{"formula": "amorphous InGaZnO4", "case": "O atom (bonded to 1 In, 1 Ga and 1 Zn; 3.41 Å from the defect) at interstitial H (charge -1; as H on metal; nearest metals In at 1.9 Å, Ga at 2.0 Å, Zn at 2.6 Å, Ga at 3.1 Å and Zn at 3.4 Å)", "xc": "r2SCAN", "remark": "not checked against measurements; a learned potential made the glass; usually not the lowest form at this charge; without the cell's charged background, about 0.2 eV higher per unit of positive charge; with the core hole its sign may differ", "O 1s XPS binding energy shift (initial-state approximation) referenced to the mean of all O sites in the defect-free film [eV]": -0.38, "defect-induced initial-state shift in the O 1s binding energy of the same atom [eV]": -0.10}